Calculated properties

SnMgAsP in I2_12_12_1 | r²SCAN | lattice thermal conductivity along the a axis at 300 K from the Boltzmann transport equation with r2SCAN: 12.81 W/mK | lattice contribution to the thermal conductivity along b at 300 K (Boltzmann transport, r2SCAN meta-GGA): 13.38 W/mK | c-axis lattice thermal conductivity at 300 K from the Boltzmann transport equation with r2SCAN: 13.88 W/mK | κ-weighted median phonon MFP (r2SCAN, BTE, 300 K): 217.9 nm | κL (avg., isotopically pure, 300 K, r2SCAN-BTE): 13.78 W/mK | 4-phonon to total scattering rate ratio τ_4ph⁻¹/τ_tot⁻¹ for heat-carrying modes at 300 K (r2SCAN): 8.5 %